MgO (space group Fm-3m), N on O's site next to Na on Mg's site, charge -1, spin 1/2, about C4v symmetry, nucleus: Mg with 5 O at 2.05 to 2.11 Å and 1 N at 2.10 Å, 2.1 Å from the atom with the most spin by PBEsol on HSE06 geometries (remark: the isotropic part lacks core polarization) -> isotropic hyperfine constant a(²⁵Mg) -10.5 MHz, anisotropic ²⁵Mg hyperfine coupling constant b (A∥ = a + 2b) -2.35 MHz